DFT results

Task: estimate the PET-OMAD-S (machine-learned potential) result for GaB3N3As in R3m.
Answer: lowest zone-center optical phonon frequency (negative if imaginary) 103.2 cm^-1